Simulation summary

We ran PBEsol on an orthorhombic RhCu5Al6(0 1 0) slab (space group Cmmm, orthorhombic) (12.6 Å film) and found that its surface energy is 1.25 J/m2. We ran PBEsol on cubic Mn2NiAs (space group F-43m, cubic) and found that its volume is 11.6 Å³/atom. When a tetragonal NiAg2Zn5(1 0 0) slab (space group I4/mmm, tetragonal) (8.0 Å film) is calculated with GAM (remark: doubtful: it includes the strain energy of another functional's geometry), the surface energy is 1.07 J/m2. When a tetragonal Ti2MoMn3(1 1 0) slab (space group P4/mmm, tetragonal) (4.2 Å film) is calculated with r2SCAN (remark: doubtful), the density of states within about 0.2 eV of the Fermi level is 1.150 states/eV per atom, the spin polarisation near the Fermi level is -11.93 % and the largest spin moment on one atom is 3.269 μB. When tetragonal LaCoIrGe2 (space group I-4m2, tetragonal) is calculated with r2SCAN+rVV10, the density of states within about 0.2 eV of the Fermi level is 0.418 states/eV per atom. We ran LDA on the point defect Br(I)^× in triclinic In2SnBr2I2 (space group P-1, triclinic) (35-atom cell, from the pure elements) (remark: doubtful: it includes the strain energy of another functional's geometry) and found that its formation energy is -0.29 eV. We ran optB88-vdW on a (010)-oriented film of VMo3 (about 9 Å thick ({110} on the underlying cubic axes), with Ta for the outermost V) and found that its density of states within about 0.2 eV of the Fermi level is 0.718 states/eV per atom. We ran r2SCAN on monoclinic In6BiSb2Se3 (space group C2/m, monoclinic) and found that its calculated band gap is 0.00 eV.